First-principles data

We ran r2SCAN+rVV10 on tetragonal HfO2 (P42/nmc) (coherent with the (101) plane of the polar phase at +2% biaxial strain, in its own most stable orientation) (remark: the tetragonal cell is distorted, and is tetragonal only on average) and found that its mean qB(Hf) is 2.74 e and its mean qB(O) is -1.37 e.

When m-Hf0.5Zr0.5O2 (P21/c) (epitaxial constraint: polar phase (111), biaxial strain +2%, orientation of lowest energy for this phase, 1 SQS, Hf16Zr16O64) is calculated with r2SCAN+rVV10, the mean qB(Hf) is 2.72 e, the mean qB(Zr) is 2.68 e and the mean qB(O) is -1.35 e.